Calculated properties

We ran DFT-PBEsol on the (11-20) surface of wurtzite indium phosphide [P63mc, No. 186] (thickness t = 4.1 Å) and found that its surface energy is 0.5 J/m². Experimentally, InP (F-43m) has a surface energy of 0.86 J/m² (single crystal, (110) face, indentation bend fracture).